bare Mo(211) following bromine adsorption, 16.5 × 10¹⁴ cm⁻² Br added, periodic surface cell, 0.97 nm² in area | r²SCAN+rVV10 (remark: a rebuilt layer, which a real surface needn't reach; r2SCAN+rVV10's magnetism here may be an artefact) | mean Bader charge before the modification (surface Mo bonded to 2 Br of the added atoms) -0.04 e | mean Bader charge after the modification (surface Mo bonded to 2 Br of the added atoms) 0.27 e | mean length of the intact back bonds to Mo before the modification (surface Mo bonded to 2 Br of the added atoms) 2.686 Å | mean length of the intact back bonds to Mo after the modification (surface Mo bonded to 2 Br of the added atoms) 2.706 Å
Cl on O's site in amorphous Ga-Zn oxide (Ga:Zn = 2:1), at an O site originally bonded to Ga at 1.82 Å, Ga at 1.84 Å, Zn at 1.95 Å | HSE (remark: a learned potential made the glass; not checked against measurements; one site in one model; one of its charges may have a lower form; includes a lasting rearrangement of the glass) | transition level below conduction band (+1/-1) -0.54 eV
TiO2 (rutile, P4₂/mnm, clean (110) surface), reaction Ti* + SiBr4(g) → [1 Si in Ti's place]* + TiBr4(g) at a top Ti atom (originally bonded to 5 O), periodic surface cell, 1.15 nm² in area | ωB97M-V//r²SCAN+rVV10 (remark: not checked against measurements; sensitive to the slab's thickness) | reaction energy of the conversion -0.25 eV
Re (space group P6_3/mmc), cleavage along the (10-11) plane, cut between atomic planes 1.75 Å apart, reconstructed in a cell of 5.24 × 5.51 Å at 105° | r²SCAN+rVV10 on r²SCAN geometries (remark: not checked against measurements; in r2SCAN the structure is unstable, or nearly so, even before it's strained) | relaxed work of separation (both faces together, for the lowest structure found in r2SCAN) 7.84 J/m²
Ag (space group Fm-3m), tensile loading in the [211] direction, uniaxial stress state | r²SCAN | transverse strain (along [01-1], at 1% tensile strain) -0.5 % | transverse strain (along [01-1], at 2.5% tensile strain) -1.1 % | transverse strain (along [01-1], at 5% tensile strain) -1.8 % | transverse strain (along [01-1], at 7.5% tensile strain) -2.3 %
Ti2AlN (space group P63/mmc), cleavage on the (0001) plane, MAX-phase structure, cut between atomic planes 2.24 Å apart, with Ti outermost on one side and Al on the other | PBEsol on rescaled r²SCAN geometries (remark: not checked against measurements) | relaxed work of separation (both faces together, in the 1×1 cell) 4.72 J/m² | rigid work of separation (both faces together, unrelaxed) 4.73 J/m² | peak traction (in rigid separation, estimated at r2SCAN's peak opening) 27.9 GPa
hydroxylated monoclinic HfO2(-111) with 2.3 terminal and 2.3 bridging OH/nm², reaction O-H* + Si(OEt)4 → O-Si(OEt)3* + EtOH (first ligand exchange), slab model with a 1.31 nm² lateral cell | ωB97M-V//r²SCAN+rVV10 (remark: r2SCAN+rVV10 missed its lab check on barriers; the path ends above the lowest product, and the step's own rise may be far lower) | overall barrier (largest rise from any state to a later one, desorption included) 0.97 eV
freestanding (001)-oriented Hf0.5Zr0.5O2 thin film 4 cation layers thick, cut from the ferroelectric orthorhombic Pca2_1 phase, polar axis: c, ordering: alternate Hf/Zr planes, supercell: 1×2, O²⁻ transferred from negative to positive face: 1 per 53 Å² | HSE06 on r²SCAN+rVV10 geometries (remark: not checked against measurements; it may have no barrier to the lower form; rough, as the bare film leaves this phase; only metastable) | energy change from the bare film (per pair of charges put on the faces, negative if favorable) 2.855 eV
zinc-blende GaP, Hf at the Ga position, charge -1, spin 1, about C3v symmetry, nucleus: Ga with 4 P at 2.35 to 2.36 Å, 7.73 Å from the atom with the most spin, mean of 6 alike | PBEsol on HSE06 geometries (remark: rough, as it's sensitive to the k-mesh; the isotropic part lacks core polarization) | isotropic ⁶⁹Ga hyperfine coupling a 9.76 MHz | axial ⁶⁹Ga hyperfine coupling b (A∥ = a + 2b) 0.38 MHz
reaction [Ba(C6H6O7)(H2O)8] ⇌ [Ba(C6H5O7)(H2O)5]⁻ + 3 H2O + H⁺ in aqueous solution, ligand, in any protonation state: citrate | ωB97M-V/C-PCM//B3LYP-D4 with no outer waters and a literature proton hydration energy (remark: the same calculation in ωB97M-V/SMD missed its lab check) | pKa at 25 °C 3.8
bare W(110) substrate, ordered monolayer of the thiol C6HF5S (R-SH → RS* + ½ H2, R = pentafluorophenyl), 2-molecule cell, 4.04 molecules/nm² | BEEF-vdW on rev-vdW-DF2 geometries (remark: not checked against measurements) | reaction energy per molecule (from the uncoated surface and the gas, negative if favourable) -2.31 eV | work function of the uncoated surface 5.07 eV
otherwise clean GaAs(110) surface, reaction H* + H* → H2(g) (recombinative desorption) at two bonded surface atoms (In-H and As-H), slab model with a 1.35 nm² lateral cell | transition-state theory on r²SCAN+rVV10 (remark: this method missed its lab check on barriers; a higher saddle may lie on the way) | log10 of the rate constant of crossing the barrier in s⁻¹ (400 °C) 2.8 | log10 of the rate constant of crossing the barrier in s⁻¹ (550 °C) 4.7 | log10 of the rate constant of crossing the barrier in s⁻¹ (700 °C) 6.0
N_O near the a-HfO2/a-InGaZn4O7 interface, 6.7 Å from interface 1 on the amorphous InGaZn4O7 side | r²SCAN (remark: one site in one model; a metastable level in HSE06; the glass itself may hold the carrier; includes a wider rearrangement of the stack; an unsure charge correction; its depth differs with its charge; the same calculation in HSE06 missed its lab check) | transition level above valence band of amorphous InGaZn4O7 (+5/+4) 1.01 eV
a single Co adatom on Cu(111) with W in a quarter of its top layer | r²SCAN+rVV10 (remark: not checked against measurements; the adatom is metastable, as it's lower once it enters or rearranges the surface; it may sink or react before it hops; functionals disagree on its spin; the added element's arrangement is assumed) | hopping diffusion barrier in the easiest direction 0.395 eV | barrier for exchange with a surface atom 0.583 eV
polar orthorhombic (Pca21) ZrO2 with La on 6.25% of the cation sites and compensating vacancies on 1.56% of the O sites, (001) film at 0% biaxial strain, one quasi-random Zr30La2O63 cell, lowest unconstrained path found for polarization reversal in 32 formula units | HSE06 on r²SCAN+rVV10 geometries | theoretical band gap (at the transition state) 5.35 eV
α-cristobalite SiO2(101) at a hydroxyl coverage of 4.9 nm⁻² (one OH per silanol Si), reaction O-WCl5* + H → O-WCl4* + HCl (ligand's removal by a hydrogen atom; following O-H* + WCl6 → O-WCl5* + HCl; the grafted W is bonded to one O of the surface), simulation box cross-sectional area: 1.63 nm2 | r²SCAN+rVV10 | change in the cell's outward dipole (after the step, with any gaseous product gone, from the surface before the step) -0.01 e Å
hexagonal BN, O at the N position next to C at the N position, at the measured lattice, charge +1, spin 1/2, about Cs symmetry, nucleus: B with 2 N at 1.43 Å and 1 C at 1.52 Å, 1.52 Å from the atom with the most spin | PBEsol on HSE06 geometries | isotropic ¹¹B hyperfine coupling a -14.2 MHz | axial ¹¹B hyperfine coupling b (A∥ = a + 2b) -1.45 MHz | quadrupole coupling eQVzz/h of ¹¹B 3.82 MHz | net spin on the atom (in its Voronoi cell) 0.023 electrons
clean AlN(11-20) surface, neutral S atom on N's site, simulation box cross-sectional area: 1.07 nm2 | r²SCAN+rVV10 (remark: the reference has a trapped carrier, so it depends on that one's depth; charges from the smooth valence density) | Bader charge of the S atom (in the top atomic layer) -1.62 e | Bader charge of the S atom (in the second atomic layer) -1.70 e | Bader charge of the S atom (in the third atomic layer) -1.69 e | Bader charge of the S atom (in the fourth atomic layer) -1.69 e | Bader charge of the S atom (in the fifth atomic layer) -1.69 e
rhombohedral YOF (space group R-3m), Pd at the Y position | r²SCAN (remark: this charge state isn't settled) | distance from the Pd atom to its nearest neighbour, O (charge +3) 1.90 Å | displacement of the Pd atom from the lattice site (charge +3) 0.30 Å
BAs (F-43m) with 3.12% of the B atoms replaced by Cd (1.1×10²¹ cm⁻³), neutral dopants in a periodic supercell, undoped r2SCAN lattice parameters, without SOC | TASK on r²SCAN geometries (remark: not checked against measurements; the mass is rough, as the band is strongly mixed) | band velocity relative to the undoped band's (corrected for the array's band folding, at the Fermi surface) 0.89
rupture of the Si–O bond of Si(OSiH3)3-OH (a molecular model of SiO2) on water attack assisted by 1,2-diaminoethane in aqueous medium, 3 extra explicit H2O, [etchant] = 1 M, associative pathway | LC-ωPBE-D3(BJ)/SMD//B3LYP-D4 (remark: this method missed its lab check) | Gibbs energy barrier at 25 °C (largest rise from the reactants or any minimum reached first) 59.8 kJ/mol | log10 of the Eyring rate per bond in s⁻¹ (25 °C, 1 mol/L of etchant) 2.3
unsupported 6-cation-layer ZrO2 (110) slab cleaved from the tetragonal P42/nmc phase, Miller indices based on a 3.6 × 3.6 × 5.2 Å unit cell, replacement of 3 O with 2 N, 1 such per 26 Å² cell on each surface | r²SCAN on r²SCAN+rVV10 geometries (remark: not checked against measurements; the bare film is only metastable; it may have no barrier to the lower form; only metastable) | energy change from the bare film (per 3 O replaced by 2 N, taking up NH3 and giving off H2O, negative if favorable) 4.894 eV
polar orthorhombic (Pca21) Hf0.5Zr0.5O2 with Ta on 12.5% of the cation sites and N on 6.25% of the anion sites, stress-free, one quasi-random Hf14Zr14Ta4O60N4 cell, lowest unconstrained path found for polarization reversal in 32 formula units | r²SCAN (remark: not checked against measurements) | switching barrier 58.9 meV per formula unit
In at the Σ13 (31-40)[0001] symmetric tilt grain boundary in hcp Ru, one solute atom per 0.83 nm² | GGA-PBEsol (remark: only its sign in r2SCAN was checked against measurements) | Rice-Wang change in the work of separation per solute atom (negative if embrittling) (solute at its most stable site on either fracture surface) -1.69 eV
Ta_Ge-doped rutile-type GeO2 (P42/mnm) at 6.25% Ge-site occupancy (2.2×10^21 cm^-3), neutral dopants in a periodic supercell, undoped r2SCAN lattice parameters, without SOC | r²SCAN (remark: the same calculation in HSE06 missed its lab check; dopant states pin the Fermi level, so the carrier count is an estimate) | theoretical change in the band gap on doping (between the host-like band edges) 0.307 eV
gas-phase dissociation VCpF → VCp + F | PBE0-D3(BJ)//ωB97X-D3(BJ) (remark: not checked against measurements) | bond dissociation energy at 0 K 6.51 eV
F-terminated bixbyite In2O3(111) (3.4 F nm⁻²), reaction In(OH)2* + F* + H2O(g) → In(OH)3* + HF(g) at a top In atom (originally bonded to 3 O and 3 F), periodic surface cell, 1.78 nm² in area | RPBE//r²SCAN+rVV10 (remark: not checked against measurements) | reaction energy of the ligand's uptake 0.34 eV
a rearranged form of amorphous Si3N4 with NH2 and NH, after adsorbing 1.7 HCl per nm², 1.16 nm² cell | r²SCAN+rVV10 (remark: a rebuilt layer, which a real surface needn't reach; one patch of a glass that a learned potential made; the starting surface has a lower form) | mean Bader charge (added H bonded to 1 N) 0.39 e
bare α-Al2O3(0001), reaction AlMe2(OiPr) → AlMe(OiPr)* + Me* (dissociative adsorption), simulation box cross-sectional area: 1.37 nm2 | HSE06-D3(BJ)//r²SCAN+rVV10 | theoretical gap of the thin slab with its surface states (before the step) 6.16 eV | highest occupied level of the slab (before the step, relative to vacuum) -7.44 eV | lowest unoccupied level of the slab (before the step, relative to vacuum) -1.28 eV | theoretical gap of the thin slab with its surface states (with the products adsorbed) 5.88 eV
hydroxylated beta-Ga2O3 (010) surface with 5.8 terminal and 5.8 bridging OH groups per square nanometre, reaction O-H* + AlMe3 → O-AlMe2* + CH4 (first ligand exchange), slab model with a 1.37 nm² lateral cell | RPBE//r²SCAN+rVV10 (remark: r2SCAN+rVV10 missed its lab check on barriers) | activation barrier (from the adsorbed state) 0.51 eV | transition-state energy (relative to the separated reactants) 0.24 eV | reverse barrier (from the adsorbed products) 1.96 eV
indium gallium oxide (amorphous, 1 In per 2 Ga), O atom (bonded to 2 In and 1 Ga; 3.44 Å from the defect) at an O vacancy (charge 0; the missing O was bonded to 1 In and 2 Ga; nearest metals Ga at 1.5 Å, In at 1.9 Å, Ga at 2.4 Å, In at 3.2 Å and Ga at 3.6 Å) | HSE06 on r²SCAN geometries (remark: such values missed their lab check; a learned potential made the glass) | quadrupole coupling C_Q of ¹⁷O 5.46 MHz
O dangling bond attached through one Ge back-bond near the GeO2/Ge(110) interface, 1.6 Å from interface 1 on the amorphous GeO2 side | TASK (remark: one site in one model; one charge is only metastable; the defect moves or rebonds away from this site; a nearby site is lower; a lower state of another sort isn't counted; its rebonding leaves an atom further out short of a bond; the same calculation in HSE06 missed its lab check) | transition level above valence band of Ge (+1/0) -1.30 eV